First-principles data

Compound; Symmetry; Functional; Electron effective mass [m₀]
NaLiSO4; I-4; LDA; 0.59